Simulation summary

* RhZnSb (F-43m), (110) surface, 12.8 Å film: MVS work function Φ 4.63 eV
* AlOs, (110) thin film, around 11 Å in thickness: PBEsol work function Φ 5.01 eV
* (110)-oriented orthorhombic NiCoZrHf surface (Amm2), film thickness 6.3 Å: vdW-DF2 work function Φ 3.73 eV
* (101)-oriented tetragonal ZrSc4N4 surface (I4/m), film thickness 11.4 Å: PBEsol work function Φ 2.95 eV
* (10-11)-oriented hexagonal Rh3W surface (P63/mmc), film thickness 15.9 Å: PBEsol work function Φ 4.69 eV
* (101)-oriented tetragonal Ga2V6C surface (I4/mmm), film thickness 13.2 Å: r²SCAN work function Φ 4.32 eV
* (010)-oriented orthorhombic AlAuCaSr surface (Amm2), film thickness 4.4 Å: HSE06 work function Φ 2.36 eV
* (010)-oriented orthorhombic BiCu3Se4 surface (Pmn21), film thickness 13.7 Å: PBEsol work function Φ 4.75 eV
* MnMgGe, (100) thin film, t ≈ 8 Å, outermost Mg atoms replaced with In: PBEsol work function Φ 4.53 eV
* (100)-oriented tetragonal ThP2S6 surface (P42/m), film thickness 13.9 Å: HISS work function Φ 5.85 eV
* dihafnium silicide (Hf2Si), (100) thin film, t ≈ 10 Å, outermost Hf atoms replaced with Ti: vdW-DF3-opt2 work function Φ 3.44 eV
* (11-20)-oriented hexagonal NiPtCo4 surface (P6/mmm), film thickness 6.0 Å: r²SCAN work function Φ 4.91 eV